B4N3P in Pmm2 | DFT (LDA) | hole effective mass (harmonic mean over directions) 0.449 m_0
Al2BN3 in P3m1, at 8 GPa | DFT-PBEsol | hole effective mass (harmonic mean over directions) 0.870 m_0